First-principles data

Within r2SCAN, AgGeF5 (C2/c) is found to have a mass density of 4.40 g/cm3, an E_compound − E_competing phases of -26 meV/atom and an E_coh of 3.84 eV per atom. Within r2SCAN, a (110)-oriented surface of cristobalite SiO2 (P41212) is found to have an E_surf of 1.98 J m-2. Experimentally, SiO2 (amorphous) has a mean surface energy of 0.259 J/m² (296 K, heat of solution). scheelite-type LuVO4 was studied in HSE06, where its calculated band-gap energy equals 4.19 eV. Experiment gives LuVO4 (I41/amd) a band gap of 3.8 eV (single crystal). A (22-1)-oriented surface of MnNi2 (C2/m) (slab: large) was studied in r2SCAN, where its ΔE_C* (r2SCAN) equals 1.96 eV, its ΔE_O* (r2SCAN) equals -0.86 eV and its r²SCAN adsorption energy difference ΔE_C* − ΔE_O* equals 2.82 eV.